With r²SCAN+U, we obtain for Rb3PbNp2O9 in P-3m1 a mean atoms-in-molecules (AIM) charge on Rb of 0.85 e, a mean atoms-in-molecules (AIM) charge on Pb of 1.82 e, a mean atoms-in-molecules (AIM) charge on Np of 2.80 e and a mean atoms-in-molecules (AIM) charge on O of -1.11 e. Calculations on hexagonal Ti2MnAl3 in P6_3/mmc with r2SCAN meta-GGA yield a product of resistivity and electron mean free path along the least favourable axis of 45.6 ×10⁻¹⁶ Ω m². With r2SCAN meta-GGA, we obtain for trigonal dysprosium oxysulfide (Dy2O2S) in P-3m1 a hole effective mass in the ab plane of 0.78 mₑ and a hole effective mass along the c axis of 5.0 mₑ. With r2SCAN meta-GGA, we obtain for rhombohedral Ce4HfO10 in R-3m a hole effective mass in the ab plane of 1.6 mₑ. Calculations on triclinic cupric selenate (CuSeO4) in P-1 with r²SCAN+U yield a calculated minimum direct band gap of 2.44 eV. Calculations on triclinic Rb2Hg2IrO6 in P-1 with r2SCAN meta-GGA yield an electron band mass of 6.10 mₑ. Calculations on MgGe2VO6 in P21/c with r²SCAN+U yield a mean atoms-in-molecules (AIM) charge on Mg of 1.77 e, a mean atoms-in-molecules (AIM) charge on Ge of 2.46 e, a mean atoms-in-molecules (AIM) charge on V of 1.56 e and a mean atoms-in-molecules (AIM) charge on O of -1.37 e. Calculations on Ag2HfS3 in C2/m with r2SCAN meta-GGA yield a density of states effective mass for electrons of 4.1 mₑ, a conduction band effective density of states N_c at room temperature of 2.1e+20 cm⁻³, an energy separation to the next conduction band of 0.10 eV, a hole mass of 0.67 mₑ, a hole density-of-states effective mass of 1.1 mₑ and a hole effective density of states (Nv) at room temperature of 2.8e+19 cm⁻³.